First-principles data

Crystal & Case & Method & Remark & Transition-state level on the energy profile, with the gas-phase reactant as zero [eV] \\
\hline
reaction Ru(cymene)(chd)* → Ru(cyclo[C(CH(CH2)(CH3))CHCHC(CH3)CHCH])(chd)* + H* on Ru(10-15) precovered with 5.9 O per nm² & 1.69 nm² cell, chd: 1,3-cyclohexadiene, cymene: p-cymene & rev-vdW-DF2 & this method missed its lab check on clean surfaces' barriers; the layer rearranges into a higher form than its reference, and a lower one may exist; the search may have missed a lower arrangement of the layer & -2.65 \\
reaction SiH$_3$CH$_3$* → CH$_3$* + SiH$_3$* on Si-terminated tetragonal WSi$_2$(112) precovered with 16.9 F per nm² & slab cell with a surface area of 1.24 nm² & RPBE//rev-vdW-DF2 & the layer has a lower arrangement that the search missed; the barrier may be too high, as the path starts above the reactants' lowest state; the surface itself rearranges; counts from the reactant's rearranged layer; the top may be too high, as its layer is in a higher form than the reactant's; may include a further rebuilding of the surface; only an estimate, as no saddle converged & 6.99 \\
SiH$_2$I$_2$* dissociation to SiH$_2$I* and I* on the Ni/Si-terminated NiSi(111) surface at a preadsorbed PF$_3$ coverage of 2.6 nm⁻² & slab cell with a surface area of 1.16 nm² & r²SCAN+rVV10//rev-vdW-DF2 & the same calculation in rev-vdW-DF2 missed its lab check on clean surfaces' barriers; the layer rearranges into a higher form than its reference, and a lower one may exist; any barrier to entering the layer is left out & 0.14 \\
N$_2$H$_4$* → 2 NH$_2$* on Cl-precovered Ir(111) (7.8 Cl/nm²) & slab cell with a surface area of 1.03 nm² & rev-vdW-DF2 & this method missed its lab check on clean surfaces' barriers; the search may have missed a lower arrangement of the layer; any barrier to entering the layer is left out; the saddle is mainly another motion than the bond's breaking & -1.13 \\
surface reaction CH$_3$CH$_2$OH* → CH$_3$CHOH* + H* on the (111) face of rhodium at an initial methylcyclopentadienyl (MeCp) coverage of 1.9 nm⁻² & slab cell with a surface area of 1.57 nm² & rev-vdW-DF2 & this method missed its lab check on clean surfaces' barriers; any barrier to entering the layer is left out & 0.03 \\
reaction TiCpCl3* → TiCpCl2* + Cl* on Si-terminated C54-TiSi2(111) precovered with 7.3 CH3 per nm² & slab cell with a surface area of 1.36 nm² & r²SCAN+rVV10//rev-vdW-DF2 & the same calculation in rev-vdW-DF2 missed its lab check on clean surfaces' barriers; the barrier may be too high, as the path starts above the reactants' lowest state; the surface itself rearranges; counts from the reactant's rearranged layer; the top may be too high, as its layer is in a higher form than the reactant's; may include a further rebuilding of the surface & 0.40 \\
reaction Al(dmap)I2* → Al(dmap)I* + I* on Al/Ni-terminated NiAl(110) & dmap: 1-dimethylamino-2-propoxide & RPBE//rev-vdW-DF2 & the barrier may be too low, as DFT didn't follow the whole path & 0.24 \\
NH$_3$* → NH$_2$* + H* on acac-precovered Mo(321) (1.8 acac/nm²) & 1.67 nm² cell, acac: acetylacetonate & r²SCAN+rVV10//rev-vdW-DF2 & the same calculation in rev-vdW-DF2 missed its lab check on clean surfaces' barriers; the layer has a lower arrangement that the search missed; any barrier to entering the layer is left out & -0.65 \\